{"compound": "Pr4CuS3", "space_group": "#166", "method": "r²SCAN", "remark": "4f moments left out", "net moment [μB per atom]": 0.00}
{"compound": "Bi2Te3-type diindium tritelluride", "method": "r²SCAN+rVV10", "net moment [μB per atom]": 0.00}
{"compound": "LiPbCoO4", "space_group": "#74", "method": "r²SCAN+U", "net moment [μB per atom]": 0.00}
{"compound": "D022 titanium trialuminide", "method": "r²SCAN", "net moment [μB per atom]": 0.00}
{"compound": "Pr2Ir3Al9", "space_group": "#63", "method": "r²SCAN", "remark": "4f moments left out", "net moment [μB per atom]": 0.00}
{"compound": "Sc2Zr3C4", "space_group": "#12", "method": "r²SCAN", "remark": "the magnetic order is undecided", "net moment [μB per atom]": 0.06}
{"compound": "potassium hexachlorotantalate(V) (KTaCl6)", "space_group": "#148", "method": "r²SCAN+rVV10", "net moment [μB per atom]": 0.00}
{"compound": "HfZr5C4", "space_group": "C2/m", "method": "r²SCAN", "net moment [μB per atom]": 0.00}
{"compound": "Ca5B3N6", "space_group": "Im-3m", "method": "r²SCAN", "net moment [μB per atom]": 0.00}
{"compound": "Ca2Fe2O7", "space_group": "#227", "method": "r²SCAN", "net moment [μB per atom]": 0.54}
{"compound": "Sm3TmO6", "space_group": "Ia-3", "method": "HSE06", "remark": "4f moments left out", "net moment [μB per atom]": 0.00}
{"compound": "Ag3SF", "space_group": "#146", "method": "r²SCAN", "net moment [μB per atom]": 0.00}